amorphous SiO2 with 4.1 OH/nm², band of the rock of CH3 bonded to N (mixed with the rock of CH3 bonded to C; rock of CH2 bonded to C and N; the lower in wavenumber of 2 such; 4 modes per cell) at the reacting site before the step (O)2Hf(NEtMe)2* + H2O → (O)2Hf(NEtMe)(OH)* + HNEtMe (earlier: Hf(NEtMe)4 binds at O-H and loses NEtMe as HNEtMe, then the grafted group loses NEtMe as HNEtMe to another O-H), 1.5 nm² cell by r²SCAN+rVV10 (remark: such values missed their lab check in r2SCAN+rVV10; one small patch, and a learned potential made the glass) => ω_harm (lowest mode of the band) 1103 1/cm, max. harmonic freq. in the band 1161 1/cm, harmonic infrared absorption frequency for surface-normal polarisation 1132 1/cm, harmonic vibrational wavenumber for polarisation in the surface plane 1143 1/cm